DFT results

Compound; Symmetry; Functional; Calculated E_LUMO − E_HOMO [eV]
BiAu2Ba5; Fmmm; HSE06; 0.000